Relaxed structures from a DFT study of C on Al's site at the threading edge (a-type) dislocation in AlN (P63mc)

They can include metastable forms and reference structures, such as a clean host or a free molecule. Learned potentials proposed many of the starting structures, and made any amorphous part.

The defect in the dipole's cell (Al339CN340, charge -1), relaxed in r2SCAN:
680
Lattice="26.4386 0 -0.0002 1.6211 26.9622 -0.0001 0 0 9.9566" pbc="T T T"
N 8.975 9.05 1.82
N 20.82 19.058 1.843
N 23.571 19.309 1.774
N 22.194 0.121 1.891
N 18.917 0.161 1.904
N 15.604 0.341 1.897
N 25.516 0.259 1.897
N 2.404 0.447 1.893
N 12.287 0.547 1.897
N 5.716 0.611 1.895
N 8.999 0.664 1.898
N 20.576 2.8 1.893
N 23.812 2.823 1.893
N 0.654 2.948 1.895
N 17.332 2.879 1.897
N 3.974 3.123 1.896
N 14.036 3.052 1.898
N 7.333 3.316 1.9
N 10.683 3.28 1.899
N 19.016 5.502 1.892
N 22.191 5.475 1.89
N 25.378 5.53 1.892
N 15.814 5.614 1.898
N 2.17 5.666 1.897
N 12.535 5.825 1.905
N 5.471 5.884 1.905
N 8.982 6.243 1.931
N 20.66 8.183 1.883
N 23.72 8.194 1.883
N 17.617 8.264 1.884
N 26.768 8.297 1.883
N 14.623 8.436 1.881
N 3.326 8.486 1.879
N 11.743 8.712 1.858
N 6.198 8.767 1.854
N 19.208 10.946 1.876
N 22.186 10.896 1.874
N 25.164 10.97 1.875
N 16.263 11.108 1.878
N 1.668 11.152 1.877
N 13.361 11.344 1.873
N 4.578 11.382 1.87
N 7.479 11.615 1.857
N 10.473 11.599 1.858
N 20.713 13.624 1.866
N 23.654 13.639 1.865
N 17.789 13.78 1.873
N 26.564 13.832 1.872
N 3.048 14.031 1.873
N 14.884 14.01 1.876
N 5.979 14.231 1.869
N 11.964 14.218 1.871
N 8.974 14.295 1.868
N 22.191 16.303 1.85
N 19.293 16.431 1.861
N 25.036 16.517 1.864
N 1.529 16.684 1.873
N 16.403 16.682 1.876
N 4.47 16.875 1.874
N 13.468 16.871 1.876
N 7.467 16.972 1.874
N 10.48 16.97 1.875
N 17.998 19.343 1.874
N 26.411 19.313 1.868
N 2.902 19.512 1.871
N 15.045 19.523 1.878
N 5.925 19.628 1.877
N 12.03 19.633 1.88
N 8.979 19.669 1.879
N 20.055 21.883 1.871
N 16.88 22.102 1.884
N 27.521 22.077 1.879
N 4.252 22.23 1.885
N 7.411 22.315 1.886
N 10.564 22.324 1.887
N 13.718 22.251 1.887
N 22.153 24.356 1.917
N 25.56 24.491 1.898
N 18.774 24.595 1.897
N 2.473 24.745 1.888
N 15.468 24.804 1.893
N 5.749 24.9 1.89
N 12.216 24.941 1.893
N 8.988 24.974 1.892
C 23.284 20.736 2.056
N 24.233 21.628 2.13
Al 22.21 18.057 2.431
Al 25.029 18.299 2.448
Al 26.056 21.059 2.413
Al 23.909 23.569 2.406
Al 25.5 26.311 2.449
Al 22.196 1.933 2.466
Al 18.945 1.971 2.474
Al 15.655 2.138 2.474
Al 25.473 2.054 2.472
Al 2.345 2.232 2.474
Al 12.328 2.349 2.475
Al 5.679 2.41 2.474
Al 9.002 2.475 2.475
Al 20.598 4.598 2.474
Al 23.793 4.621 2.474
Al 0.581 4.737 2.477
Al 17.394 4.676 2.477
Al 14.139 4.842 2.48
Al 3.858 4.906 2.48
Al 7.231 5.107 2.496
Al 10.8 5.064 2.504
Al 19.111 7.298 2.479
Al 22.192 7.27 2.478
Al 25.277 7.325 2.479
Al 16.055 7.407 2.482
Al 1.901 7.455 2.482
Al 4.894 7.644 2.484
Al 13.057 7.593 2.485
Al 7.705 7.941 2.493
Al 10.216 7.899 2.487
Al 20.682 9.974 2.478
Al 23.696 9.986 2.477
Al 17.686 10.06 2.479
Al 26.691 10.093 2.478
Al 14.733 10.235 2.478
Al 3.202 10.283 2.477
Al 6.105 10.535 2.474
Al 11.831 10.492 2.474
Al 8.971 10.747 2.473
Al 19.209 12.732 2.475
Al 22.187 12.677 2.474
Al 25.16 12.756 2.474
Al 16.271 12.905 2.476
Al 1.649 12.951 2.473
Al 13.362 13.135 2.476
Al 4.57 13.166 2.475
Al 7.49 13.364 2.477
Al 10.451 13.351 2.478
Al 20.704 15.396 2.468
Al 23.668 15.408 2.472
Al 17.781 15.57 2.474
Al 26.562 15.626 2.466
Al 3.05 15.82 2.474
Al 14.881 15.806 2.476
Al 5.99 16.005 2.476
Al 11.949 15.994 2.478
Al 8.972 16.065 2.478
Al 19.334 18.206 2.468
Al 1.487 18.474 2.473
Al 16.467 18.481 2.475
Al 4.438 18.663 2.471
Al 13.508 18.658 2.476
Al 7.458 18.754 2.475
Al 10.494 18.752 2.476
Al 21.349 20.73 2.539
Al 18.383 21.115 2.462
Al 2.708 21.294 2.456
Al 15.254 21.305 2.469
Al 5.848 21.413 2.47
Al 12.119 21.419 2.472
Al 8.985 21.455 2.472
Al 20.388 23.651 2.463
Al 27.301 23.842 2.454
Al 17.067 23.885 2.466
Al 4.143 24.011 2.466
Al 13.809 24.04 2.47
Al 7.38 24.104 2.47
Al 10.592 24.115 2.471
Al 22.178 26.21 2.465
Al 18.848 26.39 2.472
Al 2.398 26.525 2.469
Al 15.528 26.598 2.471
Al 5.709 26.689 2.47
Al 12.242 26.74 2.471
Al 8.985 26.771 2.471
N 7.676 7.846 4.343
N 10.25 7.817 4.343
N 8.969 10.717 4.329
N 20.682 15.35 4.344
N 23.68 15.369 4.346
N 22.19 17.948 4.293
N 19.317 18.166 4.34
N 24.953 18.279 4.335
N 25.981 21.114 4.345
N 23.943 23.666 4.343
N 18.941 1.997 4.386
N 22.196 1.972 4.381
N 25.481 2.1 4.38
N 15.65 2.163 4.387
N 2.35 2.267 4.383
N 5.685 2.439 4.389
N 12.321 2.377 4.39
N 9.001 2.499 4.39
N 20.598 4.617 4.38
N 23.794 4.643 4.379
N 17.395 4.692 4.382
N 0.581 4.762 4.38
N 3.855 4.931 4.386
N 14.141 4.862 4.387
N 7.243 5.137 4.394
N 10.775 5.103 4.393
N 19.115 7.297 4.372
N 22.192 7.273 4.372
N 25.273 7.327 4.371
N 1.887 7.449 4.369
N 16.067 7.398 4.371
N 4.861 7.619 4.362
N 13.087 7.568 4.364
N 17.679 10.043 4.367
N 20.68 9.963 4.366
N 23.698 9.976 4.366
N 26.697 10.078 4.366
N 14.726 10.213 4.367
N 3.207 10.263 4.365
N 6.107 10.507 4.353
N 11.826 10.463 4.356
N 19.193 12.705 4.36
N 22.186 12.656 4.358
N 25.175 12.733 4.359
N 1.663 12.929 4.363
N 16.253 12.88 4.365
N 4.582 13.146 4.361
N 13.346 13.112 4.364
N 7.496 13.343 4.352
N 10.442 13.329 4.353
N 17.761 15.541 4.36
N 26.571 15.603 4.354
N 3.056 15.806 4.364
N 14.865 15.782 4.366
N 5.997 15.99 4.361
N 11.938 15.976 4.363
N 8.97 16.052 4.361
N 1.445 18.473 4.364
N 16.462 18.459 4.366
N 13.505 18.645 4.369
N 4.43 18.651 4.366
N 7.457 18.747 4.368
N 10.493 18.745 4.369
N 21.47 20.66 4.413
N 18.417 21.105 4.389
N 2.696 21.295 4.368
N 15.264 21.305 4.381
N 5.846 21.416 4.375
N 12.123 21.421 4.377
N 8.987 21.459 4.376
N 20.405 23.657 4.392
N 17.069 23.9 4.385
N 27.304 23.881 4.374
N 4.147 24.032 4.378
N 7.384 24.12 4.379
N 10.593 24.128 4.38
N 13.809 24.055 4.382
N 22.178 26.249 4.387
N 18.845 26.413 4.388
N 25.513 26.397 4.366
N 2.405 26.566 4.38
N 15.523 26.623 4.386
N 5.715 26.718 4.383
N 8.988 26.794 4.384
N 12.239 26.762 4.385
Al 12.547 5.829 4.941
Al 5.452 5.891 4.938
Al 8.974 6.295 4.862
Al 8.972 8.991 4.942
Al 18.927 0.18 4.959
Al 22.201 0.16 4.961
Al 25.519 0.305 4.959
Al 15.61 0.36 4.962
Al 2.4 0.474 4.961
Al 5.713 0.631 4.96
Al 12.288 0.567 4.96
Al 8.998 0.68 4.959
Al 20.579 2.816 4.961
Al 23.813 2.845 4.959
Al 17.336 2.894 4.96
Al 0.653 2.974 4.959
Al 3.969 3.146 4.958
Al 14.039 3.072 4.959
Al 7.331 3.337 4.953
Al 10.683 3.305 4.953
Al 19.022 5.507 4.961
Al 22.192 5.481 4.961
Al 25.374 5.539 4.959
Al 15.825 5.619 4.957
Al 2.157 5.676 4.955
Al 20.661 8.177 4.964
Al 23.72 8.189 4.964
Al 17.62 8.254 4.965
Al 26.765 8.29 4.964
Al 14.629 8.418 4.966
Al 3.318 8.471 4.964
Al 6.201 8.73 4.956
Al 11.74 8.677 4.956
Al 19.2 10.927 4.966
Al 22.186 10.881 4.966
Al 25.172 10.954 4.965
Al 1.677 11.135 4.964
Al 16.252 11.088 4.966
Al 13.348 11.321 4.964
Al 4.588 11.362 4.963
Al 7.487 11.587 4.962
Al 10.459 11.57 4.962
Al 20.7 13.593 4.964
Al 23.663 13.61 4.965
Al 17.773 13.758 4.965
Al 26.579 13.811 4.962
Al 3.06 14.018 4.964
Al 14.868 13.987 4.965
Al 5.99 14.214 4.965
Al 11.948 14.198 4.965
Al 8.972 14.28 4.964
Al 22.174 16.233 4.95
Al 19.281 16.405 4.963
Al 25.05 16.471 4.96
Al 1.528 16.685 4.966
Al 16.393 16.662 4.964
Al 4.473 16.865 4.966
Al 13.458 16.854 4.967
Al 7.466 16.963 4.966
Al 10.474 16.96 4.967
Al 20.829 19.007 4.952
Al 18.015 19.321 4.966
Al 26.334 19.347 4.972
Al 2.873 19.509 4.971
Al 15.054 19.511 4.969
Al 5.912 19.625 4.967
Al 12.032 19.628 4.968
Al 8.975 19.667 4.967
Al 20.157 21.853 4.995
Al 16.91 22.104 4.968
Al 27.508 22.098 4.977
Al 4.232 22.238 4.965
Al 7.403 22.323 4.964
Al 10.565 22.331 4.965
Al 13.727 22.257 4.966
Al 22.178 24.406 4.961
Al 18.794 24.604 4.964
Al 25.597 24.622 4.968
Al 2.467 24.774 4.964
Al 15.475 24.82 4.963
Al 5.743 24.917 4.962
Al 8.986 24.988 4.962
Al 12.217 24.955 4.962
Al 23.434 18.997 5.091
Al 24.493 22.048 5.071
N 11.743 8.711 6.836
N 6.197 8.768 6.832
N 8.975 9.05 6.799
N 4.577 11.384 6.848
N 7.478 11.616 6.835
N 10.473 11.6 6.836
N 20.703 13.6 6.842
N 23.655 13.622 6.842
N 5.978 14.233 6.848
N 11.963 14.218 6.85
N 8.974 14.296 6.847
N 22.166 16.23 6.813
N 19.282 16.411 6.843
N 25.037 16.495 6.842
N 1.518 16.697 6.848
N 20.793 18.983 6.81
N 26.335 19.341 6.828
N 24.349 21.922 6.84
N 22.2 0.137 6.879
N 18.921 0.163 6.872
N 15.609 0.334 6.876
N 25.524 0.283 6.869
N 2.406 0.45 6.871
N 12.289 0.545 6.875
N 5.716 0.611 6.873
N 9 0.663 6.876
N 20.576 2.804 6.872
N 23.813 2.83 6.872
N 17.332 2.879 6.873
N 0.658 2.955 6.872
N 14.037 3.05 6.876
N 3.975 3.124 6.874
N 7.334 3.316 6.878
N 10.684 3.279 6.878
N 19.016 5.502 6.871
N 22.191 5.476 6.869
N 25.379 5.531 6.87
N 15.813 5.613 6.875
N 2.172 5.668 6.875
N 12.536 5.824 6.883
N 5.471 5.885 6.884
N 8.982 6.242 6.909
N 20.659 8.181 6.861
N 23.72 8.193 6.861
N 17.615 8.262 6.862
N 26.769 8.297 6.861
N 14.623 8.434 6.859
N 3.327 8.487 6.857
N 19.204 10.937 6.853
N 22.185 10.889 6.852
N 25.165 10.965 6.853
N 16.261 11.106 6.856
N 1.669 11.152 6.855
N 13.36 11.344 6.851
N 17.784 13.773 6.851
N 26.566 13.829 6.851
N 3.046 14.036 6.851
N 14.883 14.009 6.855
N 16.399 16.681 6.855
N 4.466 16.877 6.852
N 13.465 16.871 6.855
N 7.464 16.972 6.853
N 10.478 16.971 6.854
N 23.416 19.138 6.899
N 17.992 19.336 6.851
N 2.878 19.514 6.854
N 15.043 19.523 6.856
N 5.914 19.627 6.856
N 12.028 19.633 6.858
N 8.975 19.669 6.858
N 20.179 21.827 6.902
N 16.912 22.091 6.872
N 27.503 22.077 6.855
N 4.241 22.226 6.86
N 13.726 22.249 6.867
N 7.407 22.314 6.863
N 10.565 22.323 6.865
N 22.156 24.379 6.868
N 18.792 24.572 6.879
N 25.607 24.581 6.864
N 2.478 24.751 6.867
N 15.475 24.797 6.873
N 5.749 24.898 6.868
N 12.218 24.939 6.871
N 8.988 24.973 6.87
Al 23.666 15.39 7.447
Al 21.557 20.572 7.432
Al 18.436 21.092 7.448
Al 15.269 21.302 7.447
Al 5.84 21.413 7.449
Al 12.123 21.418 7.45
Al 27.294 23.847 7.447
Al 17.08 23.877 7.448
Al 4.141 24.009 7.447
Al 13.813 24.038 7.449
Al 7.38 24.103 7.449
Al 10.592 24.114 7.45
Al 18.859 26.379 7.448
Al 2.398 26.53 7.449
Al 15.532 26.593 7.449
Al 5.708 26.689 7.449
Al 12.243 26.739 7.45
Al 8.986 26.771 7.449
Al 22.195 1.942 7.455
Al 18.944 1.97 7.452
Al 15.657 2.134 7.452
Al 25.478 2.066 7.454
Al 2.346 2.235 7.453
Al 12.329 2.347 7.453
Al 5.68 2.41 7.453
Al 9.002 2.475 7.453
Al 20.597 4.6 7.455
Al 23.794 4.624 7.454
Al 0.584 4.741 7.456
Al 17.393 4.675 7.455
Al 14.14 4.84 7.458
Al 3.859 4.907 7.458
Al 7.232 5.108 7.474
Al 10.801 5.063 7.482
Al 19.11 7.297 7.458
Al 22.192 7.27 7.456
Al 25.277 7.325 7.457
Al 16.054 7.405 7.46
Al 1.902 7.456 7.46
Al 4.894 7.644 7.462
Al 13.057 7.592 7.463
Al 7.705 7.941 7.471
Al 10.215 7.899 7.466
Al 20.681 9.971 7.456
Al 23.696 9.984 7.455
Al 17.683 10.056 7.458
Al 26.692 10.092 7.456
Al 14.731 10.233 7.457
Al 3.203 10.283 7.455
Al 6.104 10.536 7.452
Al 11.83 10.491 7.452
Al 8.97 10.747 7.451
Al 19.201 12.719 7.454
Al 22.185 12.668 7.452
Al 25.163 12.751 7.453
Al 16.267 12.901 7.455
Al 1.65 12.951 7.452
Al 13.36 13.135 7.454
Al 4.568 13.169 7.453
Al 7.489 13.365 7.456
Al 10.45 13.351 7.456
Al 20.685 15.361 7.45
Al 17.77 15.56 7.453
Al 26.559 15.627 7.45
Al 3.041 15.83 7.452
Al 14.877 15.805 7.454
Al 5.986 16.007 7.455
Al 11.947 15.994 7.456
Al 8.97 16.066 7.456
Al 22.151 17.945 7.46
Al 19.309 18.186 7.451
Al 24.96 18.301 7.455
Al 1.43 18.499 7.451
Al 16.462 18.481 7.453
Al 4.421 18.665 7.453
Al 13.507 18.659 7.455
Al 7.452 18.755 7.453
Al 10.492 18.753 7.454
Al 25.928 21.116 7.515
Al 2.681 21.298 7.456
Al 8.984 21.455 7.45
Al 20.44 23.635 7.452
Al 23.948 23.593 7.545
Al 22.181 26.21 7.458
Al 25.515 26.343 7.471
N 25.273 7.325 9.35
N 1.887 7.449 9.347
N 16.066 7.399 9.349
N 4.861 7.619 9.341
N 13.087 7.569 9.343
N 7.676 7.845 9.321
N 10.25 7.817 9.321
N 17.679 10.043 9.346
N 20.68 9.962 9.345
N 23.699 9.974 9.344
N 26.697 10.077 9.344
N 14.726 10.214 9.345
N 3.207 10.263 9.343
N 6.108 10.506 9.331
N 11.826 10.464 9.335
N 8.969 10.717 9.308
N 19.193 12.705 9.34
N 22.186 12.654 9.338
N 25.174 12.73 9.338
N 1.662 12.928 9.342
N 16.253 12.88 9.344
N 4.584 13.142 9.339
N 13.346 13.112 9.342
N 7.497 13.343 9.33
N 10.442 13.329 9.331
N 20.688 15.348 9.33
N 23.679 15.363 9.326
N 17.762 15.541 9.339
N 26.563 15.603 9.34
N 3.061 15.795 9.341
N 14.866 15.783 9.345
N 5.998 15.989 9.34
N 11.939 15.977 9.341
N 8.971 16.052 9.339
N 22.192 17.931 9.32
N 19.322 18.167 9.328
N 24.946 18.277 9.329
N 1.467 18.435 9.338
N 16.467 18.459 9.345
N 4.437 18.649 9.344
N 13.508 18.645 9.348
N 7.46 18.747 9.346
N 10.495 18.745 9.347
N 21.618 20.598 9.314
N 26.111 21.01 9.339
N 18.93 2.011 9.364
N 22.197 1.968 9.365
N 25.486 2.1 9.363
N 15.648 2.164 9.364
N 2.351 2.267 9.362
N 5.685 2.44 9.367
N 12.321 2.376 9.368
N 9.002 2.499 9.368
N 20.598 4.616 9.359
N 23.795 4.641 9.358
N 17.392 4.696 9.36
N 0.582 4.762 9.359
N 3.855 4.93 9.364
N 14.14 4.863 9.365
N 7.243 5.137 9.372
N 10.775 5.103 9.371
N 19.115 7.297 9.351
N 22.192 7.271 9.35
N 18.454 21.092 9.361
N 2.727 21.3 9.358
N 15.275 21.303 9.357
N 5.856 21.418 9.353
N 12.127 21.421 9.355
N 8.991 21.459 9.353
N 20.423 23.658 9.371
N 17.075 23.897 9.363
N 23.878 23.9 9.357
N 27.301 23.874 9.36
N 4.15 24.034 9.358
N 7.386 24.121 9.358
N 10.595 24.128 9.359
N 13.812 24.054 9.36
N 22.131 26.298 9.374
N 18.841 26.413 9.364
N 25.539 26.398 9.379
N 2.409 26.564 9.36
N 15.523 26.621 9.364
N 5.717 26.719 9.361
N 8.989 26.794 9.362
N 12.24 26.761 9.363
Al 8.974 6.295 9.84
Al 23.403 19.253 9.769
Al 22.2 0.131 9.922
Al 18.911 0.197 9.939
Al 25.52 0.295 9.939
Al 15.609 0.359 9.938
Al 2.4 0.471 9.938
Al 5.714 0.631 9.938
Al 12.288 0.566 9.938
Al 8.999 0.68 9.937
Al 20.578 2.812 9.937
Al 23.814 2.838 9.936
Al 17.332 2.901 9.939
Al 0.654 2.973 9.938
Al 3.969 3.146 9.937
Al 14.038 3.072 9.937
Al 7.331 3.337 9.931
Al 10.683 3.305 9.931
Al 19.022 5.506 9.939
Al 22.193 5.479 9.939
Al 25.374 5.537 9.937
Al 15.824 5.621 9.936
Al 2.158 5.676 9.934
Al 12.547 5.83 9.919
Al 5.452 5.89 9.917
Al 20.661 8.176 9.943
Al 23.72 8.188 9.942
Al 17.62 8.254 9.944
Al 26.765 8.289 9.942
Al 14.629 8.419 9.944
Al 3.319 8.47 9.943
Al 6.201 8.729 9.934
Al 11.74 8.678 9.935
Al 8.972 8.99 9.92
Al 19.2 10.927 9.945
Al 22.187 10.88 9.944
Al 25.172 10.952 9.943
Al 1.676 11.134 9.942
Al 16.252 11.088 9.944
Al 13.348 11.321 9.942
Al 4.588 11.36 9.942
Al 7.488 11.587 9.94
Al 10.459 11.57 9.94
Al 20.702 13.592 9.944
Al 23.664 13.61 9.942
Al 17.774 13.758 9.944
Al 26.576 13.812 9.938
Al 3.062 14.012 9.942
Al 14.868 13.988 9.943
Al 5.99 14.214 9.942
Al 11.949 14.198 9.944
Al 8.972 14.28 9.942
Al 22.185 16.233 9.945
Al 19.285 16.403 9.941
Al 25.035 16.496 9.925
Al 1.533 16.671 9.94
Al 16.395 16.662 9.943
Al 4.473 16.864 9.942
Al 13.459 16.854 9.946
Al 7.466 16.963 9.943
Al 10.475 16.96 9.945
Al 20.844 19.001 9.933
Al 18.022 19.321 9.946
Al 26.356 19.331 9.925
Al 2.872 19.509 9.934
Al 15.058 19.511 9.947
Al 5.914 19.626 9.943
Al 12.034 19.628 9.946
Al 8.977 19.667 9.944
Al 20.229 21.835 9.91
Al 16.928 22.1 9.937
Al 27.467 22.064 9.915
Al 4.241 22.239 9.94
Al 7.408 22.324 9.942
Al 10.568 22.331 9.942
Al 13.733 22.256 9.942
Al 22.206 24.432 9.922
Al 25.52 24.534 9.918
Al 18.804 24.598 9.936
Al 2.454 24.763 9.933
Al 15.479 24.817 9.94
Al 5.743 24.918 9.939
Al 8.987 24.989 9.94
Al 12.218 24.955 9.94
